Calculated properties

monoclinic AsFCl2 in No. 8, at 1.5 gigapascals / HSE06+D3(BJ) / lowest zone-center optical phonon frequency (negative if imaginary) 77.30 cm^-1
cubic Co4Ag3Si4 in No. 217 / MS-B86bl / calculated band-gap energy 0.00 eV
tetragonal SnIn2Ni2Sb in No. 115 / DFT (PBEsol) / lowest zone-center optical phonon frequency (negative if imaginary) 72.22 cm^-1 / basal-plane ρe-ph at 300 K 12.78 μΩ-cm / phonon contribution to the c-axis resistivity at 300 K 19.08 μΩ-cm / electron-phonon coupling strength λ 0.301 / electron mean free path λ (300 K) 11.27 nm
rhombohedral PdCaH2 in No. 166 / AM05 / calculated lowest direct bandgap 0.444 eV